Computed values

According to r²SCAN, GaTbLi2 (Fm-3m) (temperature: 300) has a thermopower of the undoped material at 300 K agreed on by both scattering models of -18 uV/K.
According to GGA-PBE, ordered HfBr0.5Cl0.5 (R3m) (temperature: 300) has a thermopower of the undoped material at 300 K agreed on by both scattering models of 0 uV/K.